compound; symmetry; case; method; remark; result
monoclinic HfO₂; P2₁/c; Se substituting for O, on the O site with 3 Hf neighbours at a mean 2.08 Å, net spin 0 μB at charge +4 and 1 μB at charge +3, in a metastable form at charge +4; HSE06; "it has rearranged away from the named sites; one charge is never the lowest (negative U); such barriers missed their lab check, and real ones can be far lower"; "classical e⁻ capture barrier (CCD curve crossing, q_initial = +4) 1.79 eV; Marcus activation energy for electron capture by the defect in charge state +4 0.56 eV"
beta-Si3N4; P63/m; Zn on Si's site, net spin 1 μB at charge -1 and 0 μB at charge -2; r2SCAN; "from an extrapolated curve; such barriers missed their lab check, and real ones can be far lower"; "classical activation energy for hole capture at charge -2, from the CC diagram 0.19 eV; ΔE_b for h⁺ capture (Marcus), initial charge state -2 0.07 eV"